HSE gives CuAl2-type Ta2Ni a calculated band gap of 0.00 eV. In experiments on it, the band gap is 0 eV (C16, a metal, no gap).
HISS predicts that a (100) surface slab of AgZnVO4 (approx. thickness 8 Å, Se instead of the outermost O) has a calculated band gap of 2.72 eV.
HSE gives K2ZrF6(110) in C2/c (11.3 Å slab) a calculated band gap of 8.03 eV.
HSE predicts that Rb2TeAt6(101) in I4/m (13.5 Å slab) has a calculated band gap of 1.80 eV.
HSE12s gives YC(010) in C2/m (3.5 Å slab) a calculated band gap of 0.00 eV.
r²SCAN predicts that Co2ZnSi(110) in P4/mmm (11.4 Å slab) has a calculated band gap of 0.00 eV.
r²SCAN predicts that the (100) surface of Cs2HgClBr3 in Immm (13.6 Å film) has a calculated band gap of 1.46 eV.
PBEsol+DMFT predicts that Ni5AuIn2 in I4/mmm has a calculated band gap of 0.00 eV.
DD-r2SCANH predicts that Mg4TaNbO9 in P3c1 has a calculated band gap of 6.74 eV.
HSE12 predicts that ullmannite-type IrSbSe(001) in P213 (9.3 Å slab) has a calculated band gap of 0.92 eV.
HSE predicts that ordered Hf0.2Zr0.1Ti0.7Zn in I4mm has a calculated band gap of 0.00 eV.
LDA predicts that TiNbWAl(110) in F-43m (11.2 Å slab) has a calculated band gap of 0.00 eV.